Computed values

r2SCAN+rVV10 gives HexSH adsorbed on Ru(0001), with a full layer of H in fcc hollows (coverage 0.99 per nm², intact) a shortest nonbonded S···Ru distance between adsorbate S and surface Ru of 3.82 Å.